DFT results

mBJ run on Hf1 O8 Zr3 [C222, no. 21] finished: theoretical direct band gap = 5.082 eV
DFT-PBE run on VO [R-3m] finished: largest atomic spin magnetic moment = 1.887 μB
DFT (LDA) run on CrSi₂ (chromium disilicide) [P6₄22, no. 181] finished: lowest Γ-point phonon frequency excluding acoustic modes (imaginary reported as negative) = 208.9 cm^-1
PET-MAD-S 1.6 (machine-learned potential) run on Pd2Au [Immm], +2.25% shear strain between [100] and [010] finished: elastic strain energy = 1.613 meV/atom, shear stress = 1.430 GPa
DFT-r2SCAN run on Ba1 Hf1 O9 Si3 [P6̄c2, no. 188], +1.6% equibiaxial strain in (0001) finished: lattice strain perpendicular to the (0001) planes = -1.284 %
DFT-PBEsol run on C1 Ge1 Sn2 [R3m, no. 160] finished: atomic volume = 21.8 Å³/atom
DFT (LDA) run on Cr2 Se1 Te1 [Amm2, no. 38] finished: magnetization M = 0.00 μB per atom
DFT-r2SCAN run on PdIn [P-6m2] finished: atomic volume = 18.3 Å³/atom
PBE+D3(BJ) run on Bi1 Sb1 Se3 [Cm, no. 8] finished: atomic volume = 26.8 Å³/atom
PET-MAD-S 1.6 (machine-learned potential) run on Ba1 Cl1 Ge2 Hf1 [Cc, no. 9] finished: atomic volume = 25.7 Å³/atom
GFN1-xTB (tight binding) run on 2H-tungsten disulfide [P6₃/mmc, no. 194] (remark: doubtful: it relaxed to a cell whose proportions differ from the given one's by over 8%) finished: VRH shear modulus G = 36.81 GPa, modulus of elasticity (Hill average) = 92.50 GPa, elastic stiffness coefficient c11 = 204.8 GPa, elastic stiffness coefficient c12 = 40.02 GPa, elastic stiffness coefficient c13 = 15.22 GPa [measured: WS2 (P63/mmc): Young's modulus = 302.4 GPa (monolayer)]
optB88-vdW run on C2 N2 S2 Sr1 [C2/c, no. 15] (remark: doubtful) finished: electron effective mass = 1.55 m0
DFT-PBE run on Ga1 In2 O6 Sc1 [R3, no. 146] finished: theoretical energy gap = 2.25 eV
PBE+U run on Cr2 Cs1 F12 Rb3 [P4̄m2, no. 115] finished: magnetization M = 0.22 μB per atom
HSE06@PBE run on Mg2GeSiN4 [Pc], at 10 GPa finished: theoretical energy gap = 5.34 eV
DFT-r2SCAN run on Al3 Pt2 [P3̄m1, no. 164] finished: atomic volume = 15.9 Å³/atom